Simulation summary

Compound  Space group  Theory  Remark  Mean electron mass [electron masses]
SnCu2Cl6  R-3  MGGAC  -  0.65
Zn6SiGe2O12  P1  HSE06  -  0.35
TlLi2Cl3  P-4m2  r2SCAN+rVV10  doubtful  0.81
ordered Na0.75Li0.25AuBr2  R-3m  GGA-PBEsol  -  0.42
AlInS2Se  Cmc21  LDA  -  0.22
SnAg2SSe2  Cmc21  r2SCAN+rVV10  doubtful: the gap is so narrow that the bands may be inverted  0.06
Ca2ZrSnS6  P21/c  GGA-PBEsol  -  0.49
Sc2Ga3AlN6  C2/m  r2SCAN+SOC  -  0.60